Computed values

When Ag2CdSiSe3Te (space group Cm) is calculated with PBEsol (remark: without LO-TO splitting), the highest Γ-point phonon frequency is 392 1/cm.

We ran PBEsol on GaNbF$_6$ (space group P312) (+0.8% biaxial strain in the (0001) plane) (remark: without LO-TO splitting) and found that its highest Γ-point phonon frequency is 650 1/cm.

When Au$_2$LaSrP$_2$ (space group P$\bar{3}$m1) is calculated with PET-MAD-S 1.6 (machine-learned potential) (remark: without LO-TO splitting), the highest Γ-point phonon frequency is 204 1/cm.

When Al$_4$Ni$_3$Rh (space group Im$\bar{3}$m) is calculated with PET-OMat-S (machine-learned potential) (remark: without LO-TO splitting), the highest Γ-point phonon frequency is 367 1/cm.

When Rb2AuCl (space group Cmcm) (+1.2% uniaxial strain along [010]) is calculated with HSE06 (remark: without LO-TO splitting), the highest Γ-point phonon frequency is 137 1/cm.

We ran r2SCAN on PtMo$_3$Se$_8$ (space group R$\bar{3}$) (remark: without LO-TO splitting) and found that its highest Γ-point phonon frequency is 223 1/cm.

We ran r2SCAN on CdCa$_3$O$_4$ (space group Pmmm) (-1.5% biaxial strain in the (001) plane) (remark: without LO-TO splitting) and found that its highest Γ-point phonon frequency is 470 1/cm.

We ran LDA on CdMgSe$_2$ (space group Pmn2$_1$) (remark: without LO-TO splitting) and found that its highest Γ-point phonon frequency is 278 1/cm.

When AlNbO4 (space group Cmmm) is calculated with PBEsol (remark: without LO-TO splitting), the highest Γ-point phonon frequency is 820 1/cm.

We ran r2SCAN on Hg6S3Se2Te (space group P3m1) (on the lattice of Cd6S3Se2Te) (remark: without LO-TO splitting) and found that its highest Γ-point phonon frequency is 272 1/cm.

When Ga$_2$SiSe (space group I$\bar{4}$2d) is calculated with LDA (remark: without LO-TO splitting), the highest Γ-point phonon frequency is 415 1/cm.

When KIrS2 (space group P-3m1) is calculated with PET-MAD-S 1.6 (machine-learned potential) (remark: without LO-TO splitting), the highest Γ-point phonon frequency is 319 1/cm.

When LuPd4In (space group F-43m) (on the lattice of LuCu4In) is calculated with HSE06 (remark: without LO-TO splitting), the highest Γ-point phonon frequency is 385 1/cm.

When RuTi$_2$Ta$_2$ (space group I4/mmm) is calculated with MACE-MPA-0 (machine-learned potential) (remark: without LO-TO splitting), the highest Γ-point phonon frequency is 225 1/cm.

When MnGeN$_2$ (space group P6$_3$/mmc) is calculated with HSE06 (remark: doubtful; without LO-TO splitting), the highest Γ-point phonon frequency is 795 1/cm.

We ran r2SCAN on Ga$_4$Ta$_4$Sc$_3$Hf (space group I4mm) (-4.5% uniaxial strain along [100], other dimensions held) (remark: without LO-TO splitting) and found that its highest Γ-point phonon frequency is 283 1/cm.

We ran PBEsol on ZnLiNaO$_2$ (space group P3m1) (remark: without LO-TO splitting) and found that its highest Γ-point phonon frequency is 536 1/cm.

When Ir$_4$TiHf$_3$ (space group Imm2) (-0.5% biaxial strain in the (100) plane) is calculated with MACE-MPA-0 (machine-learned potential) (remark: without LO-TO splitting), the highest Γ-point phonon frequency is 224 1/cm.

We ran r2SCAN on Pd3Si (space group Pm-3m) (on the lattice of Ni3Si) (remark: without LO-TO splitting) and found that its highest Γ-point phonon frequency is 448 1/cm.

We ran HSE06 on M'-type TaGdO$_4$ (-2% biaxial strain in the (001) plane) (remark: without LO-TO splitting) and found that its highest Γ-point phonon frequency is 837 1/cm.

We ran PBEsol on TaZr$_2$SiC$_4$ (space group P3m1) (-1.5% biaxial strain in the (11-20) plane) (remark: without LO-TO splitting) and found that its highest Γ-point phonon frequency is 767 1/cm.

We ran r2SCAN on Co$_2$N (space group Pnnm) (+1.6% biaxial strain in the (001) plane) (remark: without LO-TO splitting) and found that its highest Γ-point phonon frequency is 598 1/cm.

When InLaS$_2$ (space group R$\bar{3}$m) is calculated with r2SCAN (remark: without LO-TO splitting), the highest Γ-point phonon frequency is 238 1/cm.

When Sc2Zn3Al (space group Cm) is calculated with PBEsol (remark: without LO-TO splitting), the highest Γ-point phonon frequency is 331 1/cm.